Computed values

Ni₃P₂ (P4̄m2), on the lattice of Rh3P2 by r2SCAN+rVV10 → density of states N(E) averaged over approximately EF ± 0.2 eV 0.725 states/eV per atom
FePt₂Pd (Pmmm), on the lattice of FePt2Ni by PBEsol+SOC → density of states N(E) averaged over approximately EF ± 0.2 eV 0.983 states/eV per atom, largest atomic spin magnetic moment 2.809 μB, maximum on-site orbital magnetic moment (absolute value) 0.065 μB
Al3MoRu2 (P4/mmm) by DFT-HSE06 → density of states N(E) averaged over approximately EF ± 0.2 eV 0.276 states/eV per atom
Ir₄Zn₃In₃ (P2/m) by DFT (LDA) → density of states N(E) averaged over approximately EF ± 0.2 eV 0.428 states/eV per atom